{"formula": "TaSi", "sg": "#65", "xc": "DFT-PBEsol", "lowest Γ-point phonon frequency excluding acoustic modes (imaginary reported as negative) [cm⁻¹]": -92.22}
{"formula": "BaSrOS", "sg": "R3m", "xc": "DFT-PBE", "average volume per atom [A^3/atom]": 24.9}